lone Ni ad-atom on Ag(100); transition-state theory on PBEsol with r2SCAN+rVV10's prefactor (remark: the same calculation in r2SCAN+rVV10 missed its lab check on barriers; the prefactor is assumed, and may be tenfold off); rate per path of exchange with a surface atom (25 °C) 68000 s⁻¹; rate per path of exchange with a surface atom (100 °C) 2.5e+06 s⁻¹; rate per path of exchange with a surface atom (250 °C) 1.5e+08 s⁻¹; rate per path of exchange with a surface atom (400 °C) 1.5e+09 s⁻¹
a single W adatom on Rh(110); transition-state theory on RPBE with PBEsol's prefactor (remark: the same calculation in r2SCAN+rVV10 missed its lab check on barriers; the adatom is metastable, as it's lower once it enters or rearranges the surface); rate per path of exchange with a surface atom (25 °C) 320000 s⁻¹; rate per path of exchange with a surface atom (100 °C) 7.5e+06 s⁻¹; rate per path of exchange with a surface atom (250 °C) 2.7e+08 s⁻¹; rate per path of exchange with a surface atom (400 °C) 1.9e+09 s⁻¹